Calculated properties

DFT (r2SCAN) predicts that Y2Mg2In (space group R-3m) has a colour CIELAB (L*) of 76, a colour CIELAB (a*) of 2, a colour CIELAB (b*) of 7 and a colour CIELAB (C*) of 7.
DFT (r2SCAN) gives UCu2Ge2 (space group I4/mmm) a resistivity times mean free path along worst axis of 30.7 ×10⁻¹⁶ Ω m².
r2SCAN+U predicts that V3O5F (space group Pm) has an other spins edge below the valence band top of 1.73 eV and an other spins edge above the conduction band bottom of 1.02 eV.
r2SCAN+rVV10 predicts that C14H12ClN5 (space group P-1) has a nearest neighbours (H–N) of 1.01 Å, a nearest neighbours (C–H) of 1.08 Å, a nearest neighbours (C–N) of 1.17 Å, a nearest neighbours (C–C) of 1.38 Å and a nearest neighbours (C–Cl) of 1.74 Å.